{"compound": "zinc-blende ZnS", "space_group": "F-43m", "system": "Nb on Zn's site", "method": "DFT-r2SCAN", "remark": "the spin is unsure", "number of unpaired electrons (q = +3)": 0.0, "number of unpaired electrons (q = +2)": 1, "number of unpaired electrons (q = +1)": 2, "number of unpaired electrons (q = 0)": 3, "Nb site-projected magnetic moment inside the PAW augmentation sphere, defect charge +2 [μB]": 0.73, "Nb site-projected magnetic moment inside the PAW augmentation sphere, defect charge +1 [μB]": 1.39}
{"compound": "cubic ZnS (F-43m) containing 8.0×10²⁰ cm⁻³ substitutional Al on Zn sites (3.12% site fraction)", "system": "neutral dopants on a regular lattice, r2SCAN cell of the dopant-free crystal", "method": "DFT-r2SCAN", "remark": "the same calculation in HSE06 missed its lab check", "spin–orbit coupling (SOC) correction to the optical mass for rigid-band filling of the pure host to the same electron density [%]": 0.0}
{"compound": "Mo(CH2CHCHCH2)3 on O/Mo(110) at an O precoverage of 9.1 atoms/nm²", "system": "supercell area of 1.75 nm²", "method": "rev-vdW-DF2", "shortest Mo(adsorbate)–Mo(surface) bond length [angstrom]": 2.74, "minimum adsorbate–surface C–Mo distance [angstrom]": 2.24, "minimum adsorbate–surface H–Mo distance [angstrom]": 2.10, "largest Mo-C bond length inside the adsorbate [angstrom]": 2.47, "d_max(C-C) within the adsorbate [angstrom]": 1.49, "largest Mo-H bond length inside the adsorbate [angstrom]": 2.00}
{"compound": "Zn2SnO4 (P4122) with Hf on 6.25% of the Zn sites (1.5×10²¹ cm⁻³)", "system": "periodic array of neutral dopants, site beside 6 O, at the undoped r2SCAN lattice, site symmetry 2, no spin-orbit coupling", "method": "DFT-r2SCAN", "remark": "not checked against measurements; another form is close in energy, and other methods may prefer it", "dopant scattering strength for electrons 1.69 eV from the band edge at scattering vector 0.81 Å⁻¹, as rms matrix element times cell volume [eV Å³]": 25}
{"compound": "gaseous SiCl2(NMe2)2", "system": "name: dichlorobis(dimethylamino)silane", "method": "binary-encounter-Bethe (BEB) theory on G0W0 levels//ωB97X-D3(BJ)", "remark": "not checked against measurements", "electron-impact total ionization cross section (TICS) at 10 eV [Å²]": 0.231, "electron-impact total ionization cross section (TICS) at 12 eV [Å²]": 0.895, "electron-impact total ionization cross section (TICS) at 15 eV [Å²]": 3.49, "electron-impact total ionization cross section (TICS) at 20 eV [Å²]": 9.49, "electron-impact total ionization cross section (TICS) at 30 eV [Å²]": 18.1, "electron-impact total ionization cross section (TICS) at 50 eV [Å²]": 25.1}
{"compound": "α-cristobalite SiO2(101) with 4.9 single silanols per nm²", "system": "band of the skeletal bend at Si bonded to four O (mixed with the Si-O stretch of O bonded to C and Si; torsion of OH bonded to Si; one mode per cell) at the reacting site after the step O-H* + Si(nPr)(OMe)3 → O-Si(OMe)3* + C3H8, 1.6 nm² cell", "method": "r2SCAN+rVV10", "remark": "not checked against measurements; the product may have lower forms", "absolute IR intensity A per cell (E-field perpendicular to the surface) [km/mol]": 1.3}
{"compound": "the reaction cyclo[C(CHCH2)CHCHCHCH]* → cyclo[C(CHCH)CHCHCHCH]* + H* on Al-terminated Ni2Al3(10-11)", "method": "harmonic transition-state theory on r2SCAN+rVV10//rev-vdW-DF2", "remark": "the same calculation in rev-vdW-DF2 missed its lab check on barriers", "log10 of the forward rate constant in s⁻¹ at 200 °C": -4.6, "log10 of the forward rate constant in s⁻¹ at 300 °C": -1.4, "log10 of the forward rate constant in s⁻¹ at 400 °C": 0.8, "log10 of the site-normalized backward rate constant in s⁻¹ at unit coverages, 300 °C": -0.3}
{"compound": "cubic Y2O3", "space_group": "Ia-3, No. 206", "system": "Ca_Y–Hf_Y, charge -1, spin 1/2, on the Y site with 6 O at a mean 2.28 Å and the Y site with 6 O at a mean 2.28 Å, about C1 symmetry, nucleus: Y with 6 O at 2.27 to 2.35 Å, with the most spin", "method": "r2SCAN on HSE06 geometries", "net unpaired spin inside the atomic Voronoi polyhedron [electrons]": 0.175}
{"compound": "Si-N bond breaking by acid hydrolysis (H3O⁺ in water, Si3N4 cluster model Si(NH2)2(OH)-NHSiH3)", "system": "associative pathway, 4 additional explicit waters, etchant concentration 1 mol/L", "method": "ωB97M-V/SMD//B3LYP-D4", "remark": "this method missed its lab check", "ΔG of the reactant complex vs. separated reactants (25 °C) [kJ mol⁻¹]": -21.6, "Gibbs energy of activation Δ‡G for TS1 measured from the isolated reactants (formation of the Si-O bond, 25 °C) [kJ mol⁻¹]": -4.3, "relative free energy ΔG of the adduct IM1 at 25 °C (separated reactants taken as zero) [kJ mol⁻¹]": -21.6, "ΔG of the second intermediate vs. separated reactants (adduct, 25 °C) [kJ mol⁻¹]": -7.6, "ΔG(INT3, adduct) vs. separated reactants at 25 °C [kJ mol⁻¹]": -68.3, "relative Gibbs energy of TS4 (Si-O bond forming, 25 °C, separated reactants = 0) [kJ mol⁻¹]": -18.8}
{"compound": "gas-phase reaction RuO4 + SiCl(OSiH3)3 → RuO3(OSi(OSiH3)3)Cl", "system": "second reactant: a molecular model of a chloride; surface modeled: silica", "method": "transition-state theory with Eckart tunneling on ωB97M-V//ωB97X-D3(BJ)", "remark": "not checked against measurements", "log10 of the bimolecular rate constant in cm³/(molecule·s) at 100 °C (high-pressure limit)": -34.4, "log10 of the bimolecular rate constant in cm³/(molecule·s) at 200 °C (high-pressure limit)": -30.4, "log10 of the bimolecular rate constant in cm³/(molecule·s) at 300 °C (high-pressure limit)": -27.7, "log10 of the bimolecular rate constant in cm³/(molecule·s) at 400 °C (high-pressure limit)": -25.8}
{"compound": "CH3 adsorbed on Ir(111) precovered with 2.9 PF3 per nm²", "system": "1.03 nm² cell", "method": "rev-vdW-DF2", "remark": "this method missed its lab check on clean surfaces", "binding energy to the surface (negative if bound) [eV]": -2.26, "change in adsorbate binding energy from the clean surface (positive = weakened, negative = strengthened) [eV]": -0.04}
{"compound": "initially bare rutile GeO2(110), after replacing 2.8 O per nm² by S", "system": "reaction O(surface) + 1/2 S2(g) → S(surface) + 1/2 O2(g), 1.07 nm² cell", "method": "rev-vdW-DF2//r2SCAN+rVV10", "remark": "not checked against measurements; sensitive to the slab's thickness", "avg. reaction energy, zero to current coverage [eV]": 1.74}
{"compound": "α-Al2O3", "space_group": "R-3c, No. 167", "system": "Cl_O, total spin moment of 1 μB in the 0 charge state and 0 μB in the -1 charge state", "method": "HSE06 + one-dimensional multiphonon theory", "remark": "one charge is never the lowest (negative U); from an extrapolated curve; such values missed their lab check badly, and real capture can be far faster", "electron capture cross section by direct multiphonon emission at 300 K for the defect in charge state 0 [cm²]": 1.4e-14, "electron capture cross section by direct multiphonon emission at 150 K for the defect in charge state 0 [cm²]": 1.3e-14, "electron capture cross section by direct multiphonon emission at 450 K for the defect in charge state 0 [cm²]": 1.7e-14, "electron capture coefficient Cn at 300 K by direct multiphonon capture, initial charge state 0 [cm³/s]": 2.6e-07, "Eσ for electron capture near 300 K, initial charge state q = 0 [eV]": 0.01}
{"compound": "vacancy-compensated antipolar Pbca-HfO2 (6.25 cation% Al, 6.25 cation% Gd, 3.12% of O sites vacant)", "system": "0 GPa, Hf28Al2Gd2O62 quasirandom supercell, single configuration", "method": "r2SCAN+rVV10", "average Bader charge per Al atom [e]": 2.60, "average Bader charge per Hf atom [e]": 2.72, "average Bader charge per Gd atom [e]": 2.21, "average Bader charge per O atom [e]": -1.38}
{"compound": "pristine (111) facet of Ag", "system": "ordered monolayer of the alcohol C12H26O (R-OH → RO* + ½ H2, R = dodecyl), surface density 5.56 molecules per nm², 2 in each cell", "method": "r2SCAN+rVV10 on rev-vdW-DF2 geometries", "remark": "not checked against measurements", "reaction energy per molecule relative to the uncoated surface and gas-phase molecules (negative = favorable) [eV]": -0.87, "work function of the bare surface [eV]": 4.53}
{"compound": "monoclinic ZrO2", "space_group": "P2_1/c, No. 14", "system": "Mn_Zr, charge -1, spin 2, about C1 symmetry, nucleus: Zr with 7 O at 2.06 to 2.31 Å, 3.3 Å from the atom with the most spin", "method": "DD-PBE0 on HSE06 geometries", "net unpaired spin inside the atomic Voronoi polyhedron [electrons]": 0.006}